Computed values

We ran DFT-r2SCAN on Ni$_{3}$PdGa$_{3}$Al (R3, no. 146) and found that its real dielectric function ε$_{1}$(633 nm) is 3.6 and its ε$_{2}$ at 633 nm is 21. We ran r²SCAN+U on Sr$_{2}$NiTiO$_{6}$ (Fm$\bar{3}$m, no. 225) and found that its E above hull is 68 meV atom⁻¹ and its mass per unit volume is 5.62 g/cm^3. When Yb2Ni12P7 (P-6) is calculated with DFT-r2SCAN, the Ni–P nearest-neighbor distance is 2.14 Å and the Yb–P nearest-neighbor distance is 2.82 Å. When Sr$_{2}$PtAu (P2$_{1}$/m, no. 11) is calculated with DFT-r2SCAN, the plasma energy is 3.89 eV, the √⟨v_F²⟩ is 6.44 ×10⁵ m/s, the ρ$_{0}$ × λ is 22.6 ×10⁻¹⁶ Ω m², the minimum plasma frequency is 3.03 eV, the highest plasma frequency ω$_{p}$ in any direction is 4.57 eV and the ρλ product along the best axis is 17.4 ×10⁻¹⁶ Ω m².